Calculated properties

## LaPtPdAl₂(100) slab (P4/nmm), thickness t = 8.7 Å
r2SCAN meta-GGA results
mean NN distance: 2.604 Å
vertical distance between the film's topmost and bottommost nuclei: 6.952 Å
separation of the closest pair of atoms: 2.470 Å